Computed values

the Σ39 (111) twist grain boundary in fcc Rh was studied in DFT-PBEsol (remark: not checked against measurements), where its ideal work of separation equals 4.18 J/m^2. the Σ21 (4-21)[11-2] symmetric tilt grain boundary in CsCl-type NiAl was studied in DFT-PBEsol (remark: not checked against measurements; the cut leaves faces that lie above the crystal's plain ones), where its ideal work of separation equals 3.66 J/m^2. the Σ = 33 (554) symmetric tilt boundary about the [1-10] axis in fcc Cu was studied in DFT-PBEsol (remark: not checked against measurements; the work of separation may be too high; may not be converged; may depend on the cell's size), where its ideal work of separation equals 2.92 J/m^2.